Computed values

## Nb2MoCo6Al3 (space group P4/mmm, tetragonal)
MACE-MPA-0 (machine-learned potential) results
softest optical mode frequency at q = 0 (negative if unstable): 56.92 cm^-1

## MnGe2O5 (space group P-1, triclinic), same cell size and shape as HgGe2O5
DFT-HSE06 results
max. atomic spin moment ms: 4.611 μB

## GaAs (space group Cmcm), on the lattice of InAs
DFT-HSE06 results
mean density of states in a window of roughly ±0.4 eV centred on EF: 0.348 states/eV per atom

## Cd2Al3GaTe8 (space group C2, monoclinic)
mBEEF results
remark: doubtful: it includes the strain energy of another functional's geometry
formation energy: -0.55 eV per atom